[PBEsol] MoSeTe, isolated sheet, ε_biax = -1.2% in plane: ⟨dNN⟩ = 2.579 Å, thickness d from the bottommost to the topmost atom = 3.505 Å, minimum first-shell coordination distance d_min of Se = 2.522 Å, d_max from Se to its first coordination shell = 2.522 Å
[PBEsol] GaAlN2 in R3m, +1.5% uniaxial strain along [11-20], other dimensions held: ⟨dNN⟩ = 1.910 Å, minimum first-shell coordination distance d_min of Ga = 1.941 Å, d_max from Ga to its first coordination shell = 1.962 Å
[LDA] PdTaNbTe₆, isolated sheet: ⟨dNN⟩ = 2.677 Å, thickness d from the bottommost to the topmost atom = 4.264 Å, lattice parameter along the a axis = 3.481 Å, length of lattice vector b = 19.50 Å, mean bond length between the Te site and its 3 nearest neighbours = 2.752 Å
[PBE] A15 Ti3Ir in Pm-3n, -2.4% uniaxial strain along [111], other dimensions held: ⟨dNN⟩ = 2.552 Å, minimum first-shell coordination distance d_min of Ti = 2.489 Å, d_max from Ti to its first coordination shell = 3.078 Å
[r2SCAN] Ag5CuSn2 in Pmm2, +3% uniaxial strain along [100], other dimensions held: ⟨dNN⟩ = 2.903 Å, minimum first-shell coordination distance d_min of Cu = 2.919 Å, d_max from Cu to its first coordination shell = 3.018 Å
[PBE] ordered Hf₀.₅Ti₀.₅O₂ in P2₁/m, no. 11, cell parameters taken from HfZrO₄: ⟨dNN⟩ = 1.957 Å, mean bond length between the Ti site and its 4 nearest neighbours = 1.930 Å
[PBEsol] Ge2CO2, sheet, -1.5% biaxial strain in its plane: ⟨dNN⟩ = 1.827 Å, thickness d from the bottommost to the topmost atom = 4.240 Å, minimum first-shell coordination distance d_min of C = 1.919 Å, d_max from C to its first coordination shell = 1.919 Å
[PBEsol] Mn₆CuAl in P4/mmm, no. 123, cell parameters taken from Ni₆CuAl (remark: doubtful): ⟨dNN⟩ = 2.445 Å, mean bond length between the Mn site and its 12 nearest neighbours = 2.477 Å